Formula, Space group, Case, Theory, Remark, Result
monoclinic GeSi5, Pm, -, MACE-MPA-0 (machine-learned potential), -, heat of formation 0.01 eV atom⁻¹
rhombohedral GaGeSbTe4, R3m, -, r²SCAN, doubtful, electronic density of states near the Fermi level (within about 0.2 eV) 0.589 states/eV per atom
ordered MoS1.5Te0.5, -, free-standing 2D crystal, HSE06@PBE, doubtful, ionization energy 6.15 eV
trigonal ordered Sn0.5Ge0.25Si0.25, P3m1, -, LDA, -, elastic constant C33 124.1 GPa; elastic constant C44 25.58 GPa; polycrystalline Poisson's ratio ν (Hill average) 0.293; empirically estimated Vickers hardness 4.191 GPa
CaC2-type lanthanum dicarbide, -, "neutral O_i, 24-atom cell", WC, -, electronic density of states near the Fermi level (within about 0.4 eV) 0.265 states/eV per atom
D024 HfPd3(0001) slab, P63/mmc, 7.0 Å film, PBE, -, electronic density of states near the Fermi level (within about 0.2 eV) 0.372 states/eV per atom
BaCa2As2, Cmc21, "(100) surface, 6.9 Å film", HSE06@PBE, -, calculated lowest direct band-gap energy E_dir 0.922 eV
TaNb3P4, C2, -, HSE06, -, calculated bandgap energy 0.00 eV